Calculated properties

Compound	System	Theory	Remark	Fermi level above the amorphous In2O3 VBM at which charge states +4 and +2 have equal formation energy [eV]	Fermi level above the amorphous In2O3 VBM at which charge states +2 and -1 have equal formation energy [eV]
oxygen vacancy with incorporated nitrogen near the interface between amorphous HfO2 and the amorphous In2O3 beneath it	a-In2O3 side of interface 1, d = 2.4 Å	HISS	one site in one model; the glass itself may hold the carrier; includes a wider rearrangement of the stack; the same calculation in HSE06 missed its lab check	2.33	2.67